Computed values

Crystal, Symmetry, Case, Theory, Remark, Result
rhombohedral ZnP2N4 (10-11), "R-3, no. 148", "ZnN3-terminated, with PN beneath, from the bulk band edges", HSE06, -, ionisation energy 7.69 eV
α-NaFeO2-type SrHfN2, R-3m, "interstitial Sr, in the growth that favours it most", r2SCAN with HSE06 band edges, further charges may be stable, defect formation energy at the valence band maximum (q = +2) 5.57 eV; defect formation energy at the valence band maximum (q = +1) 6.75 eV; defect formation energy at the valence band maximum (q = 0) 7.94 eV